* elementary step *EtCp + *O → *cyclo[C(CHCH3)CHCHCHCH] + *OH over Mo(110): r²SCAN+rVV10//rev-vdW-DF2 (remark: not checked against measurements) ΔEr (each adsorbed species calculated separately) 0.39 eV
* pristine α-Al2O3(0001), Cl atom (in Cl4Mo; bonded to Mo, and to Al of the surface; Cl-Mo 2.63 Å, Cl-surface Al 2.23 Å) of the adsorbed product of the step MoCl5 → MoCl4* + Cl*, adsorbate coverage of 0.73 per nm²: PBEsol ΔSCF on r²SCAN+rVV10 geometries (remark: not checked against measurements; the product may have lower forms) ΔBE(Cl 2p3/2) vs. Cl bonded to H in HCl(g) -3.07 eV
* t-ZrO2 (P42/nmc), epitaxially strained to the (101) plane of the polar phase at +3% biaxial strain, in its own lowest-energy orientation: DFT-LDA (remark: not checked against measurements; the tetragonal cell is distorted, and is tetragonal only on average) shortest edge length of the pseudo-cubic unit cell 5.034 Å, intermediate axis length of the pseudocubic unit cell 5.147 Å, length of the longest pseudocubic cell edge 5.167 Å
* intermediate of the gas-phase ligand exchange Ti(N(CH3)2)3Cp + BH3 → TiH(N(CH3)2)2Cp + BH2N(CH3)2, singlet, with both the reactant and the product bonds: ωB97M-V//ωB97X-D3(BJ) (remark: not checked against measurements) relative enthalpy at 298 K (vs. separated reactants) -162.9 kJ/mol
* InGaZnO4 in a low-density amorphous state at 5.53 g/cm³, Ga atom (neighbours O at 1.79, 1.82, 1.88 and 1.90 Å; nearest metal In at 2.96 Å; 3.01 Å from the defect) at interstitial H (charge +1; as a hydroxyl; nearest metals In at 2.6 Å, Ga at 2.6 Å, In at 3.0 Å, Ga at 3.0 Å and Zn at 3.5 Å): HSE06 on r²SCAN geometries (remark: such values missed their lab check; a learned potential made the glass; includes a lasting rearrangement of the glass) C_Q (e²qQ/h) of ⁷¹Ga 23.0 MHz, EFG tensor asymmetry 0.51
* gas-phase reaction GeF → Ge + F: a collision-limit estimate on ωB97M-V//PBE0-D3(BJ) (remark: not checked against measurements) upper limit of log10 k∞ (k∞ in s⁻¹) at 200 °C -41.0, upper limit of log10 k∞ (k∞ in s⁻¹) at 300 °C -31.3, upper limit of log10 k∞ (k∞ in s⁻¹) at 400 °C -24.4
* opposite-side Se divacancy in free-standing 1T-phase monolayer PtSe2: r²SCAN+rVV10 + SOC (remark: such values missed their lab check) (+/0) donor level above the valence band 0.01 eV, (+/0) donor level below the conduction band 1.38 eV, ε(+1/0) − E_vac -5.74 eV, (0/−) acceptor level above the valence band 1.12 eV, (0/−) acceptor level below the conduction band 0.28 eV, ε(0/-1) − E_vac -4.63 eV
* bare W(110), reaction C2H5O* → C2H4O + H* at a full inhibitor layer of ethanol (bound by EtOH → C2H5O* + ½ H2; 6.7 per nm²), 1.48 nm² cell: r²SCAN+rVV10 C–H separation at the saddle point for the bond that breaks 1.55 Å, lower bound on the imaginary frequency of the transition state 872 cm⁻¹
* the gas-phase dissociative electron attachment e⁻ + ZrCl3(OCH2CF3) → ZrCl3⁻ + OCH2CF3: ωB97M-V//ωB97X-D3(BJ) (remark: not checked against measurements; a ground state's spin is unsure) thermochemical reaction threshold ΔE(0 K) 3.53 eV
* isolated system of one neutral boron atom and one neutral mercury atom, spin treatment: unrestricted, state: lowest found: scalar-relativistic r²SCAN Nα − Nβ at R = 0.2 Å 1, Nα − Nβ at R = 0.25 Å 1, Nα − Nβ at R = 0.3 Å 1, Nα − Nβ at R = 0.35 Å 1, Nα − Nβ at R = 0.4 Å 1, Nα − Nβ at R = 0.45 Å 1
* bare monoclinic HfO2(-111), one impact of a neutral 5 eV O atom, incident along the normal, aimed at a point 0.1 Å from the highest Hf atom, on a line that passes 1.69 Å from O at the top and 0.10 Å from Hf 0.9 Å below the top, slab at 0 K, depths below the host's highest atom, negative above it: r²SCAN molecular dynamics (remark: the total energy wasn't well conserved; one trajectory, not a mean) kinetic energy (KE) of the substrate atoms at a simulation time of 1.2 fs 0.00 eV, kinetic energy (KE) of the substrate atoms at a simulation time of 9.2 fs 0.00 eV, kinetic energy (KE) of the substrate atoms at a simulation time of 17.1 fs 0.01 eV, kinetic energy (KE) of the substrate atoms at a simulation time of 24.7 fs 0.03 eV, kinetic energy (KE) of the substrate atoms at a simulation time of 34.5 fs 0.64 eV, kinetic energy (KE) of the substrate atoms at a simulation time of 45.4 fs 2.06 eV
* Si, Zr_i center, charge +1, spin 3/2, about Td symmetry, nucleus: Si with 4 Si at 2.35 to 2.36 Å, 6.1 Å from the atom with the most spin, mean of 24 alike: r²SCAN on HSE06 geometries (remark: the isotropic part lacks core polarization) Si-29 contact hyperfine constant -2.74 MHz, ²⁹Si anisotropic HFCC A_aniso (A∥ = A_iso + 2A_aniso) -0.33 MHz